Computed values

Compound; Case; Theory; Remark; Shortest bond from adsorbate Ru to surface Si [Å]; Shortest bond from adsorbate C to surface Ge [Å]; Largest change in Ru-C bond length on adsorption [Å]; Largest change in C-C bond length on adsorption [Å]
RuCp2 adsorbed on bare Si0.5Ge0.5(100), with buckled dimers (p(2×2)); undissociated, 0.82 molecules/nm²; r²SCAN+rVV10; "partly dissociated, with a bond stretched by over 18%; one random arrangement of the alloy"; 2.50; 2.02; 0.962; 0.151